DFT results

an independent-particle absorption spectrum (r2SCAN+rVV10, shifted to HSE06's gap) gives K1 Se3 in C2, monoclinic (remark: by direct transitions alone, 0.06 eV above the indirect gap) a photon energy at which absorption reaches 1 per μm of 1.23 eV.
r2SCAN predicts that N2 Sc1 Zr2 in Immm, orthorhombic has a formation energy of -1.60 eV/atom.